Computed values

LDA predicts that MgHgBeS3 [No. 44] has a volume of 19.8 Å³ per atom. RPA@r2SCAN predicts that CdGaAsS [R3m] has an enthalpy of formation of -0.64 eV per atom. PBEsol+D3 gives wurtzite ZnTe [No. 186] (+1.12% shear deformation between [0001] and [1-100]) a strain-induced change in total energy of 0.194 meV atom⁻¹ and a shear component of the stress tensor of 0.201 GPa. HSE06 predicts that L12 TiPt3 [Pm-3m] (on the lattice of HfPt3) has a theoretical band-gap energy of 0.00 eV.